Simulation summary

Compound	Symmetry	Method	Bulk modulus [GPa]
TiLa2PbO6	R-3	SevenNet-l3i5 (machine-learned potential)	87